theta-alumina, V_O–Hf_Al pair, charge 0, spin 1/2, on the Al site with 6 O at a mean 1.93 Å and the O site with 3 Al at a mean 1.79 Å, about Cs symmetry, nucleus: Al with 6 O at 1.86 to 2.02 Å, 3.21 Å from the atom with the most spin, mean of 2 alike
functional: DFT-HSE06
quadrupole coupling constant C_Q(²⁷Al): 3.36 MHz
η_EFG: 0.12
∫(ρ↑ − ρ↓) dV over the atom's Voronoi cell: 0.002 electrons
spin-up minus spin-down s occupation in the atom's PAW sphere: 0.001 electrons
PAW-sphere p spin population of the atom: 0.001 electrons

wurtzite AlN (P63mc), Pd on Al's site, charge +1, spin 1, about C3v symmetry, nucleus: Al with 4 N at 1.87 to 1.91 Å, 3.02 Å from the atom with the most spin, mean of 3 alike
functional: DD-PBE0 on HSE06 geometries
quadrupole coupling constant C_Q(²⁷Al): 4.79 MHz
∫(ρ↑ − ρ↓) dV over the atom's Voronoi cell: 0.001 electrons